Compound	Symmetry	System	Functional	Work function φ [eV]
SrTiSn3	P63/mmc, no. 194	(11-20) facet, 10.4-Å-thick slab	r2SCAN+SOC	4.1
LaRhNiAl2	P4/nmm, no. 129	(100) facet, 6.4-Å-thick slab	hybrid DFT (HSE06)	3.7